DFT results

* SrCu3SO3 in Pm, monoclinic: r2SCAN (remark: doubtful: the cell and its end members may not have kept one structure) enthalpy of mixing ΔH_mix from the Cmmm end members SrCu3O4 and SrCu3S4 124.5 meV per atom